wurtzite AlN (space group P63mc), Ni_Al defect, charge +1, spin 1, about C3v symmetry, nucleus: Al with 4 N at 1.87 to 1.94 Å, 3.13 Å from the atom with the most spin, mean of 3 alike
functional: HSE06
remark: may be spin-contaminated
²⁷Al quadrupolar coupling constant: 5.51 MHz
electric field gradient asymmetry parameter: 0.73
Voronoi atomic spin population ρ: 0.004 electrons
N_s↑ − N_s↓ in the atom's PAW sphere: 0.002 electrons
l = 1 component of the spin population in the atom's PAW sphere: 0.002 electrons
d contribution to the site's PAW-sphere spin magnetisation: -0.001 electrons